Simulation summary

Fe7Ga4Al4 (P-43m, #215) / PBEsol / maximum atomic magnetic moment μ_max: 1.13 Bohr magnetons / magnetic polarization J: 0.25 T / magnitude of the spin polarization at the Fermi level: 71 % / energy by which FM order is favored over the best competing order: 8 meV per magnetic atom
CaMgFe4O8 (P-31m, #162) / HSE06 / calculated min. direct gap: 4.77 eV / mass density: 4.05 g cm⁻³ / E_hull (compound itself excluded from the hull): 87 meV atom⁻¹
CuCoAuSe3 (Pca21) / r²SCAN+rVV10 / E_form: -0.21 eV per atom
Hf2Te5 (P2_1/m, #11) / r²SCAN / calculated min. direct gap: 0.19 eV